PBEsol predicts that a N-on-C substitution ($\mathrm{N_{C}}$) in BaCF in C2/m (sublattice concentration 1/8) has a substitution energy of -1.28 eV.
PET-OMat-S (machine-learned potential) gives the (10-10) surface of UIrSn in P-62m (12.6 Å film) a γ$_{surf}$ of 1.23 J m⁻².
B3LYP predicts that a Sb-on-Se substitution ($\mathrm{Sb_{Se}}$) (next to 2 Cd and 2 Mg) in MgCd$_{2}$SeTe$_{2}$ in P1 (sublattice concentration 1/6) has a calculated E$_{gap}$ (HOMO-LUMO) of 0.876 eV, a total spin moment per cell of 1 μB and a highest spin magnetic moment among all atomic sites of 0.345 μB.
MEAM (force field) predicts that V$_{5}$Pd in C2/m (remark: doubtful: it relaxed to a cell whose proportions differ from the given one's by over 8%) has a B$_{0}$ of 175 GPa.
SevenNet-0 (machine-learned potential) gives PtPd8Zn2 in C2/m a heat of formation of -0.24 eV atom⁻¹.
PBEsol gives Pb substituting for Si (8-fold site) in Nb5Si4 in P63/mcm (1 in 16) a substitution energy of 4.21 eV.
WC predicts that Ba$_{2}$Pt$_{6}$AlP in R-3m has a mean density of states in a window of roughly ±0.2 eV centred on E$_{F}$ of 0.429 states/eV per atom.
AM05 gives Pt2FeNi2Si2 in C2/m a net spin moment of 0.34 Bohr magnetons per atom.
rev-vdW-DF2 predicts that a nanosheet of SnBiSbTe$_{4}$ in P2/m (1L) has an E$_{vac}$ − E$_{CBM}$ of 4.47 eV.
TM predicts that a Sc-on-vanadium substitution ($\mathrm{Sc_{V}}$) (3-fold site) in Ba$_{3}$V$_{2}$O$_{3}$S$_{4}$ in P6$_{3}$ (sublattice concentration 1/4) has a mean density of states in a window of roughly ±0.4 eV centred on E$_{F}$ of 0.189 states/eV per atom, a spin polarization near E$_{F}$ of 69.27 %, a total spin moment per cell of 1.708 μB and a highest spin magnetic moment among all atomic sites of 0.968 μB.
r²SCAN gives Ca$_{3}$CuN$_{2}$O in P4/mmm a volume per atom of 14.9 Å³ per atom.
r²SCAN predicts that a neutral Ba interstitial in Ba2MgZn3Ga4 in P-4m2 (30-atom cell) has a greatest distance moved by any host atom of 1.214 angstrom.
LDA gives CoO$_{8}$Cl$_{2}$ in R-3 a net spin moment of 0.27 Bohr magnetons per atom.
PBEsol+SOC gives YScIr$_{6}$B in F-43m a mean density of states in a window of roughly ±0.4 eV centred on E$_{F}$ of 0.591 states/eV per atom.
rev-vdW-DF2 gives an Au-on-Pt substitution ($\mathrm{Au_{Pt}}$) in PtPd$_{2}$Ge$_{4}$ in R-3m (sublattice concentration 1/4) (remark: doubtful: it includes the strain energy of another functional's geometry) a substitution energy of 0.88 eV.
r²SCAN gives Ca$_{2}$Cu$_{2}$Ga in C2/c a heat of formation of -0.29 eV atom⁻¹.
HSE06 predicts that the (100) surface of LaIrZn in Pnma (10.6 Å film) has a calculated E$_{gap}$ of 0.00 eV.
r²SCAN gives the (100) LaIr$_{2}$GeSi surface in I4mm (16.5 Å thick film) an avg. NN distance r$_{NN}$ of 2.522 angstrom, a film thickness (nucleus to nucleus) of 15.25 angstrom and a min. internuclear distance of 2.268 angstrom.
r²SCAN predicts that an In-on-Sn substitution ($\mathrm{In_{Sn}}$) in K$_{2}$SnHfSe$_{4}$ in P2/m (sublattice concentration 1/4) has a substitution energy of -0.10 eV.
r2SCAN+D3(BJ) predicts that the neutral Hf vacancy ($\mathrm{Vac_{Hf}}$) (next to 3 S and 3 Se) in Hf$_{2}$VS$_{3}$Se$_{3}$ in P1 (36-atom supercell) has a mean density of states in a window of roughly ±0.4 eV centred on E$_{F}$ of 0.264 states/eV per atom, a total spin moment per cell of 0.001 μB and a highest spin magnetic moment among all atomic sites of 0.163 μB.
PBEsol predicts that Ti$_{6}$Al$_{2}$O in P-3m1 (remark: without LO-TO splitting) has a top zone-centre optical mode of 497 cm^-1.
HSE06 predicts that FrLuS$_{2}$ in R-3m has a heat of formation of -1.93 eV atom⁻¹.
r²SCAN predicts that the (010) Zr$_{2}$ZnSi surface in Amm2 (9.5 Å thick film) has a γ$_{surf}$ of 2.21 J m⁻².
PBEsol predicts that the (001) CaPtSi surface in P2$_{1}$3 (9.5 Å thick film) has a calculated E$_{gap}$ of 0.00 eV.
PBEsol predicts that W$_{2}$B$_{3}$ in Imm2 has a θ$_{D}$ from elastic constants of 642.9 K.
PBEsol gives Pt substituting for Ta in wolframite InTaO4 in P2/c (25% Pt) a total spin moment per cell of 1 μB and a highest spin magnetic moment among all atomic sites of 0.306 μB.
r²SCAN gives Li2SrAsH in Cmcm an electron effective mass of 0.78 m₀.
TM gives the (0001) MgIr$_{2}$Sn$_{2}$ surface in P-3m1 (10.8 Å thick film) a mean density of states in a window of roughly ±0.2 eV centred on E$_{F}$ of 0.466 states/eV per atom.
LDA predicts that MnGeS$_{4}$ in C2/m (remark: doubtful: it includes the strain energy of another functional's geometry) has a heat of formation of -0.48 eV atom⁻¹.
HSE06 predicts that the (100) surface of SrMg2Zn2 in I4/mmm (6.6 Å film) (remark: doubtful: it includes the strain energy of another functional's geometry) has a γ$_{surf}$ of 0.74 J m⁻².
HSE06 predicts that the (101) NbRu$_{3}$Ge$_{2}$ surface in P4/mmm (11.4 Å thick film) has a mean density of states in a window of roughly ±0.2 eV centred on E$_{F}$ of 0.348 states/eV per atom.
r²SCAN gives Cu$_{2}$ZnCdGa$_{2}$S$_{6}$ in P1 a heat of formation of -0.76 eV atom⁻¹.